Simulation summary

optB88-vdW//rev-vdW-DF2 predicts that the reaction AlH(CH3)2Cl* + NiCl* → Al(CH3)2Cl* + NiHCl* on Al-terminated Ni2Al3(10-11) (remark: this method puts whole depositions too far uphill) has a ΔE_rxn (species adsorbed separately) of 0.06 eV.
r2SCAN predicts that an O atom (bonded to 1 In, 1 Ga and 2 Zn; 3.06 Å from the defect) at an O vacancy with one H 4.0 Å away (charge +1; as H on metal; the missing O was bonded to 1 In and 2 Zn; the metals nearest to the vacant site are Zn at 1.8 Å, In at 2.2 Å, Zn at 2.3 Å, In at 2.8 Å and Ga at 3.1 Å) in InGaZnO4 (amorphous, quench rate = 270 K/ps) (remark: not checked against measurements; a learned potential made the glass; includes a lasting rearrangement of the glass; without the cell's charged background, about 0.2 eV higher per unit of positive charge; with the core hole its sign may differ) has an initial-state contribution to the O 1s binding energy shift from the average over O atoms in the defect-free film of 0.49 eV and an initial-state O 1s core-level binding energy shift relative to the same atom in the defect-free structure of 0.15 eV.
LAK on r2SCAN geometries predicts that an O atom (bonded to 2 In and 1 Zn; to 2 In and 2 Zn without the defect; 3.47 Å from the defect) at an O vacancy (charge +2; the missing O was bonded to 1 In and 3 Zn; nearest metals In at 1.9 Å, Zn at 2.2 Å, Zn at 2.6 Å, Zn at 3.0 Å and Zn at 3.3 Å) in amorphous oxide of In and Zn in the atomic ratio 1:1 (remark: such values missed their lab check; a learned potential made the glass; includes a lasting rearrangement of the glass) has a C_Q (e²qQ/h) of ¹⁷O of 4.89 MHz.
r2SCAN molecular dynamics predicts that the recoil ejection of H from the surface of H-terminated Si(110) (one H per surface Si) after addition of 4.8 HF per nm² (one trajectory with 4.338 eV imparted along the outward normal to H lying 0.05 Å below the uppermost atom and held to the surface by 1 H-Si bond, 1.25 nm² surface cell at 0 K) has a ΔPE at 1.93 fs of 0.81 eV, a ΔPE at 4.21 fs of 2.15 eV, a ΔPE at 7.24 fs of 3.10 eV, a ΔPE at 11.22 fs of 3.52 eV and a ΔPE at 17.9 fs of 3.77 eV.
PBEsol at r2SCAN's lattice gives B on Ga's site next to Sc on Ga's site in wurtzite GaN [P63mc] (charge 0, Cs symmetry, local vibrational mode: the 2nd highest of 6) (remark: may lie within the host's longitudinal optical band) a harmonic frequency ω of 761 cm^-1.
PBEsol + non-self-consistent spin-orbit coupling on rescaled r2SCAN geometries predicts that a freestanding 1.14-nm-diameter nanowire oriented along the [110] direction of cubic PtAl2 (platinum dialuminide) [Fm-3m, No. 225] (25 atoms per unit cell, composition Al16Pt9) has an electronic density of states at the Fermi energy, N(EF) of 0.298 states/(eV atom).
r2SCAN gives the Mg(Zr)–C(O) center in baddeleyite (zirconia) (defect charge -2, O site with CN = 3, C1 point symmetry) a C-O bond distance at the defect site of 1.532 Å and a net integrated spin magnetization of 0 μB.
r2SCAN on r2SCAN+rVV10 geometries gives a C atom (in CO; bonded to O, and to Si of the surface) of reacted Mo(CO)6 (split into C5MoO5 (on Ge and Si) and CO (on Si)) on bare Si0.5Ge0.5(100) slab with surface dimers buckled in a p(2 × 2) pattern (adsorbed at a surface density of 0.82 × 10¹⁴ per cm²) (remark: one random arrangement of the alloy; other products may be lower) a ground-state Bader charge of C of 0.64 e.
TASK on r2SCAN geometries predicts that Be-substituted AlSb (F-43m, 1.56% Be occupancy on the Al site, 2.7×10²⁰ cm⁻³) (ordered neutral dopants, r2SCAN+rVV10 lattice parameters of the pristine host, spin-orbit coupling neglected) (remark: not checked against measurements) has a ratio of doped to pristine band group velocity at the Fermi level, with supercell folding corrected for of 0.99, a retained spectral weight (unfolded band, Fermi surface) of 97 %, a Be-projected weight of the band at EF of 0.5 % and a fraction of the band on the replaced host atom prior to doping, at the Fermi surface of 0.2 %.
r2SCAN gives a Ge dangling bond with mixed back-bonding (two Si, one Ge) near SiO2-covered relaxed Si0.75Ge0.25(001) (1.4 Å into the Si0.75Ge0.25 from interface 1, total charge +1, reaction: Ge-H + H on an anion → bare Ge + H2) (remark: one path at one site in one model; the same calculation in HSE06 missed its lab check) an activation energy for the reverse reaction, Ea,r of 0.33 eV.
PBEsol predicts that the band of the wag of CH2 bonded to two C (2 modes per cell) at the reacting site after the step Ru(EtCp)2 → C14H17Ru* + H* (Ru(EtCp)2 dissociates at a C-H bond of an ethyl's CH3) on clean (111) surface of iridium (cell area 1.0 nm²) (remark: not checked against measurements; the product may have lower forms) has a surface-normal component of the infrared intensity per cell of 0.3 km/mol.
r2SCAN+rVV10 predicts that the reaction AlMe2* → AlMe* + Me* (further dissociation; following AlMe3 → AlMe2* + Me*; the grafted Al is bonded to three Co of the surface) on bare Co(0001) (0.84 nm² cell) (remark: not checked against measurements) has a reaction energy ΔE of -0.45 eV and a ΔEr (product at best site found) of -0.55 eV.